Calculated properties

Within transition-state theory on HSE06-D3(BJ)//r²SCAN+rVV10, the reaction O-SiH2(NEt2)* → O-SiH3* + EtN=CHMe (β-hydride elimination; following O-H* + SiH2(NEt2)2 → O-SiH2(NEt2)* + HNEt2; the grafted Si is bonded to one O of the surface) on SiO₂(101) surface (α-cristobalite) bearing 4.9 OH/nm² as single silanols (A = 1.63 nm² per surface cell) (remark: not checked against measurements; a lower path may exist) is found to have a log10 of the rate coefficient for crossing the barrier, in s⁻¹, at 100 °C of -23.5, a log10 of the rate coefficient for crossing the barrier, in s⁻¹, at 200 °C of -15.9, a log10 of the rate coefficient for crossing the barrier, in s⁻¹, at 300 °C of -10.9 and a log10 of the rate coefficient for crossing the barrier, in s⁻¹, at 400 °C of -7.4.